wolframite InTaO4 (P2/c), Pt substituting for In, 25% Pt; r2SCAN; total spin moment ms of the cell 1 Bohr magnetons; highest spin magnetic moment among all atomic sites 0.575 Bohr magnetons
KCuC2 (P42/mmc), neutral C vacancy, 32-atom cell; PBEsol; total spin moment ms of the cell 2 Bohr magnetons; highest spin magnetic moment among all atomic sites 0.645 Bohr magnetons
orthorhombic MgVO3 (Cmcm), cadmium-for-vanadium substitution (Cd_{V}), 1/8 substitution; r2SCAN+rVV10; total spin moment ms of the cell 5 Bohr magnetons; highest spin magnetic moment among all atomic sites 0.801 Bohr magnetons
rhombohedral InGa3Te2Se2 (R3m), neutral indium vacancy (V_{In}), 32 atoms per supercell; rVV10 (remark: doubtful: the moment doesn't fit the electron count, so bands are partly filled on this k-mesh); total spin moment ms of the cell 0.627 Bohr magnetons; highest spin magnetic moment among all atomic sites 0.129 Bohr magnetons
orthorhombic Sr2BN2F (Pnma), sodium-for-strontium substitution (Na_{Sr}) (9-fold site), 1/16 substitution; PBEsol (remark: doubtful); total spin moment ms of the cell 0.436 Bohr magnetons; highest spin magnetic moment among all atomic sites 0.036 Bohr magnetons
BaAl2Ti2O8 (P-3), neutral Ti vacancy, 26-atom cell; r2SCAN+D3(BJ); total spin moment ms of the cell 4 Bohr magnetons; highest spin magnetic moment among all atomic sites 0.860 Bohr magnetons
wolframite-type MgMoO4, iridium-for-magnesium substitution (Ir_{Mg}), 1/4 substitution; r2SCAN+D3(BJ); total spin moment ms of the cell 1 Bohr magnetons; highest spin magnetic moment among all atomic sites 0.225 Bohr magnetons
wurtzite-stannite Cu2CdSiS4, cobalt-for-cadmium substitution (Co_{Cd}), 1/4 substitution; r2SCAN; total spin moment ms of the cell 3 Bohr magnetons; highest spin magnetic moment among all atomic sites 2.356 Bohr magnetons
trigonal In4Ga2As3Sb3 (P3m1), neutral antimony vacancy (V_{Sb}) (site 2 of 3), 36 atoms per supercell; r2SCAN (remark: doubtful); total spin moment ms of the cell 0.340 Bohr magnetons; highest spin magnetic moment among all atomic sites 0.031 Bohr magnetons
half-Heusler TiPtGe (F-43m), Fe substituting for Ti, 1 in 8; LDA; total spin moment ms of the cell 4 Bohr magnetons; highest spin magnetic moment among all atomic sites 3.072 Bohr magnetons
trigonal K2PdNiH6 (P-3m1), aluminum-for-nickel substitution (Al_{Ni}), 1/6 substitution; PBEsol (remark: doubtful); total spin moment ms of the cell 0.569 Bohr magnetons; highest spin magnetic moment among all atomic sites 0.110 Bohr magnetons
trigonal Mg2SiO4 (P-3m1), niobium-for-silicon substitution (Nb_{Si}), 1/6 substitution; PBEsol; total spin moment ms of the cell 1 Bohr magnetons; highest spin magnetic moment among all atomic sites 0.458 Bohr magnetons
hexagonal CsLaTe2 (P63/mmc), bismuth-for-tellurium substitution (Bi_{Te}), 6.25% Bi doping; r2SCAN; total spin moment ms of the cell 1 Bohr magnetons; highest spin magnetic moment among all atomic sites 0.484 Bohr magnetons
trigonal CdHgZn4S6 (P3m1), neutral hydrogen interstitial (H_{i}), 36 atoms per supercell; PBEsol (remark: doubtful: the moment doesn't fit the electron count, so bands are partly filled on this k-mesh); total spin moment ms of the cell 0.875 Bohr magnetons; highest spin magnetic moment among all atomic sites 0.099 Bohr magnetons
cubic Np4SO3 (Pm-3m), selenium-for-sulfur substitution (Se_{S}), 1/4 substitution; PBEsol; total spin moment ms of the cell 53.99 Bohr magnetons; highest spin magnetic moment among all atomic sites 3.191 Bohr magnetons
cubic YGaF6 (Fm-3m), neutral gallium vacancy (V_{Ga}), 32 atoms per supercell; PBEsol+SOC; total spin moment ms of the cell 2.998 Bohr magnetons; highest spin magnetic moment among all atomic sites 0.430 Bohr magnetons; maximum absolute local orbital moment 0.012 Bohr magnetons
monoclinic SrMnF5 (C2/c), oxygen-for-fluorine substitution (O_{F}) (site 1 of 3), 1/20 substitution; r2SCAN+rVV10 (remark: not the ground state); total spin moment ms of the cell 15 Bohr magnetons; highest spin magnetic moment among all atomic sites 3.402 Bohr magnetons
RhGaSe3, neutral gallium vacancy (V_{Ga}) in a sheet, 20 atoms per supercell; TASK; total spin moment ms of the cell 1 Bohr magnetons; highest spin magnetic moment among all atomic sites 0.307 Bohr magnetons
orthorhombic CrF5 (Pbcm), vanadium-for-chromium substitution, 1/4 substitution; r2SCAN+rVV10; total spin moment ms of the cell 3 Bohr magnetons; highest spin magnetic moment among all atomic sites 0.879 Bohr magnetons
trigonal TiSn3S8 (P3m1), nitrogen-for-sulfur substitution (N_{S}) (site 6 of 8), 1/24 substitution; r2SCAN+D3(BJ)-ATM; total spin moment ms of the cell 1 Bohr magnetons; highest spin magnetic moment among all atomic sites 0.745 Bohr magnetons
NaBaIrH6 (F-43m), neutral Ba vacancy, 72-atom cell; LDA; total spin moment ms of the cell 2 Bohr magnetons; highest spin magnetic moment among all atomic sites 0.193 Bohr magnetons
trigonal BaMgBiH (P3m1), neutral hydrogen vacancy (V_{H}), 32 atoms per supercell; PBEsol; total spin moment ms of the cell 1 Bohr magnetons; highest spin magnetic moment among all atomic sites 0.105 Bohr magnetons
Fr2RbGaF6 (Fm-3m), neutral F vacancy, 30-atom cell; r2SCAN; total spin moment ms of the cell 1 Bohr magnetons; highest spin magnetic moment among all atomic sites 0.136 Bohr magnetons
Mg2MnO3 (Immm), Au substituting for Mn, 1 in 6; r2SCAN+rVV10; total spin moment ms of the cell 4 Bohr magnetons; highest spin magnetic moment among all atomic sites 4.312 Bohr magnetons